First-principles data

[ωB97X-D3(BJ)] gaseous V(NEtMe), name: (ethylmethylamido)vanadium: zero point energy (ZPE) = 2.994 eV
[rev-vdW-DF2] parallel bilayer of BN midway between Ab Bc and Ab Ca stacking, ε_biaxial = -1%, registry given bottom first, anions in caps (remark: not checked against measurements; sensitive to the choice of valence shells): energy relative to Ab Bc stacking = 3.99 meV per unit cell, distance from the top atomic plane of the lower layer to the bottom atomic plane of the upper layer = 3.319 angstrom
[DFT-r2SCAN] cubic iridium (Fm-3m), Ti_Ir-C_i pair, supercell of 108 sites, pair distance 4.31 Å, 1 shared host neighbour, C with 6 neighbouring Ir: excess relaxation volume of the pair over the two separated defects combined = -0.1 Å^3, maximum displacement d_max of the host atoms = 0.12 angstrom, Bader charge on Ti = 1.58 e, nearest Ti–Ir separation = 2.65 angstrom, distance of the titanium atom from its nominal lattice position = 0.01 angstrom, Bader charge on C = -0.61 e
[DFT (LDA)] rutile-structured TiO2 with 4 aluminum substituted for titanium and 2 missing oxygen atoms per 16 formula units, minimum-energy configuration among those sampled, fully optimized, C2/m symmetry, axes as in undistorted rutile, ordered a ≤ b (remark: the same calculation in r2SCAN+rVV10 missed its lab check; undoped rutile TiO2 comes out much too soft): wavenumber of the soft transverse optical phonon polarised along a = 218 cm-1, soft-mode frequency (E ∥ b) = 218 cm-1, soft TO mode frequency for E ∥ c = 171 cm-1, Δε_soft/ε_ion along a = 0.11, ratio of the soft-mode dielectric strength to the ionic permittivity along b = 0.12, fractional soft-mode contribution to ε_ion along c = 0.15
[RPBE//r²SCAN+rVV10] clean GaAs (110) facet, reaction Sn (adatom) + Ga (top layer) → Sn (top layer) + Ga (adatom) (an adatom's exchange into the top layer), surface cell area 1.35 nm² (remark: not checked against measurements): energy change of the reaction = -0.17 eV
[DFT-PBEsol] orthorhombic Al6Re (Cmcm), native aluminum interstitial (remark: the same calculation in r2SCAN missed its lab check on diffusion in compounds): a-axis diffusion barrier = 0.58 eV, activation energy for diffusion along a (formation + migration), stoichiometric crystal at 300 °C = 1.93 eV, migration barrier along b = 0.58 eV, activation energy for diffusion along b (formation + migration), stoichiometric crystal at 300 °C = 1.93 eV, c-axis migration barrier = 0.40 eV, Ea of diffusion along [001], formation energy included, stoichiometric material at 300 °C = 1.75 eV
[scalar-relativistic MP2] Cr + Br system (two neutral atoms in free space), lowest-energy state found, zero impact parameter, as a function of c.m. collision energy (remark: not checked against measurements; less sure, as one determinant describes the pair poorly): closest-approach distance at 100 eV = 1.028 angstrom
[LAK with a full core hole on r²SCAN geometries] amorphous In-Ga-Zn-O (In:Ga:Zn = 4:1:1), O atom (neighbours Ga at 1.82 Å (which has 4 O), Zn at 1.85 Å (4 O), In at 2.22 Å (4 O); 3.37 Å from the defect) at an O vacancy (charge 0; the missing O was bonded to 3 In and 1 Ga; nearest metals Ga at 1.5 Å, In at 1.8 Å, In at 2.3 Å, In at 2.8 Å and In at 3.8 Å) (remark: such values missed their lab check; a learned potential made the glass): ΔE_onset (O K-edge XAS, relative to the same atom without the defect) = -0.22 eV, O K-edge NEXAFS centroid shift referenced to the same atom without the defect = 0.08 eV